Simulation summary

Crystal; Space group; Functional; Remark; Energy of mixing from Ti3InN and Sc3InN in the Pm-3m structure [meV/atom]
Sc2TiInN; No. 123; PBEsol; doubtful: the cell and its end members may not have kept one structure; 26.32